Computed values

| compound | space group | theory | formation energy [eV/atom] |
|---|---|---|---|
| Au2Ge3 | P63/mmc | rVV10 | 0.09 |
| MgZn₃Cd₆S₂Te₈ | P1 | r²SCAN | -0.66 |